Calculated properties

compound; space group; system; method; remark; result
WMo3Se8; No. 187; -; r2SCAN and r2SCAN+rVV10; -; low-frequency dielectric constant 12.9
YCuO3; No. 62; -; r2SCAN; -; "high-frequency dielectric constant 9.39; ionic part of the relative permittivity 7.49; index of refraction 3.07; birefringence 0.381; below-gap reflectance 0.258; electronic polarizability 9.90 Å³ per formula unit"
glaserite-type K3LuV2O8; -; free holes; HSE06 with spin–orbit coupling; -; "thermoelectric power at 900 K and a carrier density of 1e+18 cm⁻³ 846 μV/K; thermoelectric power at 900 K and a carrier density of 1e+19 cm⁻³ 648 μV/K; thermoelectric power at 900 K and a carrier density of 1e+20 cm⁻³ 450 μV/K; thermoelectric power at 900 K and a carrier density of 1e+21 cm⁻³ 251 μV/K"
MgCoF6; No. 148; -; r2SCAN+U; -; V/N 11.2 Å³ per atom
LiNb3O8; P21/c; -; r2SCAN; -; frequency of the highest polar LO mode 910 cm^-1
Tm2MgSe4 spinel; -; -; r2SCAN; 4f levels left out; "implicit (volume expansion) part of the temperature derivative of the energy gap at 300 K 0.04 meV/K; thermal-expansion term of the zero-point band-gap renormalisation 6 meV; thermal expansion contribution to the band gap renormalization at 300 K (including zero-point expansion) 13 meV"
AuSnF6; No. 2; -; r2SCAN+rVV10 and HSE06; -; frequency of the highest polar LO mode 661 cm^-1
W3MoTe8; No. 187; -; r2SCAN+rVV10 and r2SCAN; -; "C11 137 GPa; C12 28.3 GPa; C13 11.2 GPa; C33 44.1 GPa; C44 18.8 GPa"